Compound  Symmetry  System  Method  Remark  Result
reaction Ru(dmpd)2* → Ru(CH3C(CH2)CHC(CH2)CH2)(dmpd)* + H* on Ru(10-15) precovered with 1.2 dmpd per nm²  -  1.69 nm² cell, dmpd: 2,4-dimethylpentadienyl  harmonic transition-state theory on rev-vdW-DF2  this method missed its lab check on clean surfaces' barriers; may be too fast, as any rise to the separated fragments isn't counted  log10 of the reaction probability per collision from the gas (300 °C, if the layer doesn't block it) 0.0
surface reaction SiHCl$_{3}$* → SiHCl$_{2}$* + Cl* on CoSi (100), Co/Si-terminated, carrying 8.5 Cl per nm² beforehand  -  1.17 nm² surface supercell  rev-vdW-DF2  this method missed its lab check on clean surfaces' barriers; the saddle has no imaginary mode on a rigid slab; the layer rearranges into a higher form than its reference, and a lower one may exist; any barrier to entering the layer is left out  energy of the transition state relative to the gas-phase reactant 2.27 eV
Dy2O3  Ia-3  Sr on Dy's site, on the 8a site with 6 O neighbours at a mean 2.28 Å  r²SCAN with HSE06 band edges + a polaron self-interaction correction  a charge may not be stable; the host's gap may be too narrow; the carriers probably lie mostly on the host's atoms; this method missed its lab check; 4f levels left out  transition level above valence band (0/-1) 0.98 eV; transition level below conduction band (0/-1) 4.47 eV
gaseous B(vinyl)  -  name: vinylboron  binary-encounter-Bethe (BEB) theory on G0W0 levels//ωB97X-D3(BJ)  not checked against measurements  electron energy at the peak of the ionization cross section 68 eV
reaction Hacac* → acac* + H* on Al/Cu-terminated η2-CuAl(001) (axes b < c < a)  -  Hacac: acetylacetone (enol), acac: acetylacetonate  r²SCAN+rVV10//rev-vdW-DF2  the same calculation in rev-vdW-DF2 missed its lab check; the surface itself rearranges  activation barrier from the adsorbed reactant 0.90 eV; energy of the transition state relative to the gas-phase reactant -1.66 eV
Ge(111), with one H on each top Ge atom, after replacing 7.2 H per nm² by Cl  -  1.25 nm² cell  r²SCAN+rVV10  from a provisional projection  mean Cl-Ge ICOHP (added Cl bonded to 1 Ge) -6.47 eV; mean Cl-Ge bond order ICOBI (added Cl bonded to 1 Ge) 0.91
zincblende indium(III) phosphide  -  ($\mathrm{P_{In}}$–$\mathrm{P_{In}}$) defect complex, charge -2, C1 symmetry, local vibrational mode: the 2nd highest of 10 found about its light atoms  DFT-r2SCAN  further local modes may be missing  harmonic wavenumber 461 cm-1; harmonic wavenumber (64-site cell, one k-point) 460 cm-1
Ta  Im-3m  Os on Ta's site at the 1/2⟨111⟩ screw dislocation, Burgers vector 1/2⟨111⟩, line along ⟨111⟩, one defect per 8.5 Å of line  DFT-PBEsol  -  distance from Os to its nearest atom (at the core) 2.72 Å; Löwdin charge of Os (at the core) 0.25 e; distance of its best site from the core's centre 5.8 Å; excess Voronoi volume of its best site in the clean core -0.3 %